Computed values

Li2NaRbO2 (Pmn21, #31), +2.4% uniaxial strain along [001]
functional: PBEsol
effective mass of electrons: 0.45 m_e

Ni2PdPtSi4 (Pm, #6)
functional: PBEsol
remark: doubtful: it includes the strain energy of another functional's geometry
formation energy per atom: -0.59 eV atom⁻¹

SnZnCu2La2 (Pc, #7)
functional: optB86b-vdW
remark: doubtful: it includes the strain energy of another functional's geometry
formation energy per atom: -0.39 eV atom⁻¹

Al2Ga2Sb3As (C2, #5)
functional: PET-OMat-S (machine-learned potential)
compression modulus: 50 GPa

Nb3Se4 (P63/m, #176), on the lattice of Nb3Te4
functional: r²SCAN
elastic modulus C33: 80.81 GPa
elastic modulus C44: 28.53 GPa
VRH Poisson's ratio: 0.041
polycrystalline longitudinal sound velocity: 2.530 km s⁻¹
polycrystalline transverse sound velocity: 1.750 km s⁻¹
Debye temperature Θ_D from the average sound velocity: 190.1 K

Pt2HfTe6 (C2/m, #12)
functional: PBE
density of states within about 0.2 eV of the Fermi energy: 0.300 states/eV per atom

NaScMn4As4 (C2/m)
functional: PBEsol
average volume per atom: 15.5 Å^3/atom

AgSbO3 (Fd-3m)
functional: r²SCAN
VRH Poisson's ratio: 0.285
polycrystalline longitudinal sound velocity: 6.050 km s⁻¹
polycrystalline transverse sound velocity: 3.315 km s⁻¹
Debye temperature Θ_D from the average sound velocity: 461.0 K

ZnSnPBi (I212121, #24)
functional: PBEsol
lowest Γ-point phonon frequency excluding acoustic modes (imaginary reported as negative): 43.73 cm^-1

MnSe (Fm-3m, #225)
functional: PBE
remark: not the ground state
density of states within about 0.2 eV of the Fermi energy: 0.490 states/eV per atom
mean Fermi velocity ⟨v_F⟩: 5.148 10⁵ m/s
spin polarisation of the electronic states near the Fermi level: -1.17 %
isotropic shear modulus μ (Hill approximation): 33.45 GPa
VRH-averaged elastic modulus E: 82.94 GPa
elastic modulus C11: 103.7 GPa

CrVPt2Cd2 (Cm)
functional: r²SCAN
remark: doubtful: it includes the strain energy of another functional's geometry
formation energy per atom: -0.05 eV atom⁻¹

Al2In2PSbAs2 (C2, #5)
functional: PBE
average volume per atom: 27.1 Å^3/atom

Ga3In2Sb5 (R3m, #160)
functional: PW91
remark: doubtful
density of states within about 0.2 eV of the Fermi energy: 0.033 states/eV per atom

Mg3CdS3Te (P3m1, #156)
functional: PET-OMAD-S (machine-learned potential)
remark: without LO-TO splitting
highest Γ-point phonon frequency: 362 cm^-1

ScHO2 (P21/m, #11)
functional: r2SCAN+D3(BJ)
calculated energy gap: 4.53 eV

RhCaO2S (P4/mmm, #123)
functional: MACE-MPA-0 (machine-learned potential)
lowest Γ-point phonon frequency excluding acoustic modes (imaginary reported as negative): -286.7 cm^-1

Zr2Fe3Mn3N2 (P-4m2, #115)
functional: PBE
density of states within about 0.2 eV of the Fermi energy: 0.625 states/eV per atom

CuAlW2O8 (P2)
functional: PBE
average volume per atom: 10.7 Å^3/atom

I, sheet
functional: PBE
calculated energy gap: 0.00 eV

W2SeTe3 (Pm, #6), +3% uniaxial strain along [010]
functional: r2SCAN+D3(BJ)
density of states within about 0.4 eV of the Fermi energy: 0.231 states/eV per atom
energy relative to the unstrained structure: 8.111 meV/atom
uniaxial stress (+ tensile, − compressive): 3.440 GPa

Au2CsCl3 (Cmcm, #63)
functional: HSE06@PBE
calculated smallest valence-to-conduction band gap at the same k-point: 2.886 eV

In2O3 (Pnma, #62)
functional: MACE-MPA-0 (machine-learned potential)
energy per atom referenced to the Pbcn structure: 172.2 meV/atom

Fe7Si4 (P-6m2, #187)
functional: r²SCAN
remark: doubtful
formation energy per atom: -0.13 eV atom⁻¹

SiGe (I-4m2), -2.4% biaxial strain in the (001) plane
functional: PBE
effective mass of electrons: 0.27 m_e